compound, system, functional, remark, result
α-cristobalite SiO2(101) with a single-silanol density of 4.9 nm⁻², "band of the Hf-O stretch of OH bonded to Hf (mixed with the motion of the slab's own bonds; the highest in wavenumber of 3 such; one mode per cell) at the reacting site before the step Hf-O-H* + TiCl4 → Hf-O-TiCl3* + HCl (earlier: HfCl4 binds at O-H and loses Cl as HCl, then H2O replaces the grafted group's Cl with OH, releasing HCl (three times)), cell area 1.6 nm²", PBEsol, "not checked against measurements; less sure, as it couples to atoms that were held", IR band intensity per simulation cell (electric field along the surface normal) 85 km/mol
amorphous HfO2 with 6.7 OH per nm², "band of the Hf-O stretch of OH bonded to Hf (mixed with the bend of OH bonded to Hf; 2 modes per cell) at the reacting site before the step O-H* + HfCl4 → O-HfCl3* + HCl, 1.2 nm² cell", PBEsol, "not checked against measurements; one small patch, and a learned potential made the glass", IR band intensity per simulation cell (electric field along the surface normal) 58 km/mol
amorphous InGaZnO4 with a surface OH density of 6.9 nm⁻², "band of the Ga-O stretch of OH bonded to Ga and Mo (one mode per cell) at the reacting site before the step O-H* + O-MoO2Cl* → (O)2MoO2* + HCl (earlier: MoO2Cl2 binds at O-H and loses Cl as HCl), cell area 1.2 nm²", rev-vdW-DF2, "not checked against measurements; one small patch, and a learned potential made the glass", IR band intensity per simulation cell (electric field along the surface normal) 18 km/mol
AlN(10-10) with 1 ML OH atop surface Al and 1 ML H atop surface N (one per site), "band of the antisymmetric C-H stretch of CH3 bonded to N (the lower in wavenumber of 2 such; 5 modes per cell) at the reacting site after the step O-H* + Hf(NMe2)4 → O-Hf(NMe2)3* + HNMe2, cell area 0.9 nm²", r²SCAN+rVV10, not checked against measurements; noisy force constants; the product may have lower forms, IR band intensity per simulation cell (electric field along the surface normal) 67 km/mol
bare (10-10) facet of GaN, "band of the antisymmetric Ga-N stretch of N bonded to three Ga and Hf (the 2nd highest in wavenumber of 3 such; 2 modes per cell) at the reacting site after the step Hf(NMe2)4 → Hf(NMe2)3* + NMe2*, cell area 1.0 nm²", rev-vdW-DF2, not checked against measurements; the product may have lower forms, IR band intensity per simulation cell (electric field along the surface normal) 7.7 km/mol
Si(110) surface with all other sites capped by H, "band of the Si-H stretch of SiH bonded to Ge and two Si (one mode per cell) beside the reacting site before the step Si2H6(g) → Si2H5* + H* (at two bonded surface atoms (bare Ge and bare Ge)), cell area 1.3 nm²", rev-vdW-DF2, not checked against measurements, IR band intensity per simulation cell (electric field along the surface normal) 10 km/mol
β-Si3N4(0001) surface terminated with 6.0 NH2 and 6.0 NH per nm², "band of the Si-N stretch of NH2 bonded to Si (the higher in wavenumber of 2 such; 2 modes per cell) at the reacting site after the step N-H* + Hf(NMe2)4 → N-Hf(NMe2)3* + HNMe2, cell area 1.5 nm²", PBEsol, not checked against measurements; the product may have lower forms, IR band intensity per simulation cell (electric field along the surface normal) 12 km/mol
uncovered (0001) face of ruthenium, "band of the symmetric Ru-O stretch of O bonded to three Ru (the higher in wavenumber of 2 such; one mode per cell) at the reacting site after the step RuO4 → RuO3* + O*, cell area 1.0 nm²", r²SCAN+rVV10, not checked against measurements; the product may have lower forms, IR band intensity per simulation cell (electric field along the surface normal) 1.8 km/mol
uncovered (110) face of molybdenum, "band of the symmetric Si-C stretch of CH3 bonded to Mo and Si (one mode per cell) at the reacting site after the step SiHMe3 → SiMe3* + H*, cell area 1.1 nm²", rev-vdW-DF2, not checked against measurements; the product may have lower forms, IR band intensity per simulation cell (electric field along the surface normal) 2.5 km/mol
surface-hydroxylated α-Al2O3(0001) with bridge-bonded OH at an areal density of 15.3 nm⁻², "band of the O-H stretch of hydrogen-bonded OH bonded to two Al (one mode per cell) at the reacting site before the step O-H* + Si(nPr)Cl3 → O-Si(nPr)Cl2* + HCl, cell area 1.4 nm²", rev-vdW-DF2, not checked against measurements, IR band intensity per simulation cell (electric field along the surface normal) 0.2 km/mol
2×1-reconstructed (100) face of germanium with each row consisting of identically oriented SH–Ge–Ge–H dimers, "band of the rock of CH3 bonded to Si (mixed with the antisymmetric Si-C stretch of CH3 bonded to Si; the 3rd highest in wavenumber of 3 such; 3 modes per cell) at the reacting site after the step S-H* + SiMe3(NMe2) → S-SiMe3* + HNMe2, cell area 1.3 nm²", r²SCAN+rVV10, not checked against measurements; the product may have lower forms, IR band intensity per simulation cell (electric field along the surface normal) 0.4 km/mol
uncovered (111) face of aluminum, "band of the rock of CH3 bonded to Si (the lower in wavenumber of 2 such; 3 modes per cell) at the reacting site after the step SiMe3* → SiMe2* + Me* (earlier: SiMe3(NMe2) dissociates at its bond to NMe2), cell area 1.1 nm²", PBEsol, not checked against measurements; the product may have lower forms, IR band intensity per simulation cell (electric field along the surface normal) 4.3 km/mol
hydroxyl-covered (0001) facet of hexagonal-phase La2O3 (10.0 OH/nm²), "band of the bend of OH bonded to two La (mixed with the bend of OH bonded to three La; one mode per cell) at the reacting site after the step O-H* + MoO2Cl2 → O-MoO2Cl* + HCl, cell area 1.2 nm²", PBEsol, "not checked against measurements; one of several forms of this termination; the product may have lower forms; less sure, as it couples to atoms that were held; rough, from few k-points", in-plane IR intensity per cell (x + y) 15 km/mol